Computed values

| Formula | Space group | Case | Theory | Surface energy σ [J/m²] |
|---|---|---|---|---|
| EuB2O4 | R-3, #148 | (01-15) slab | DFT (r2SCAN) | 0.41 |
| Al4GeP3 | P-4m2, #115 | (201) slab | DFT (PBEsol) | 0.89 |